DFT results

DFT-r2SCAN run on InGaZnO₄ in the amorphous phase, O atom (bonded to 2 In and 1 Ga; 3.87 Å from the defect) at interstitial H (charge +1; as a hydroxyl; nearest metals Ga at 2.5 Å, Ga at 2.6 Å, In at 2.6 Å, Ga at 2.9 Å and Zn at 3.1 Å) (remark: not checked against measurements; a learned potential made the glass; without the cell's charged background, about 0.2 eV higher per unit of positive charge; with the core hole its sign may differ) finished: initial-state O 1s binding-energy shift (relative to its element's mean in the defect-free film) = -0.08 eV, initial-state O 1s binding-energy shift (relative to the same atom without the defect) = 0.28 eV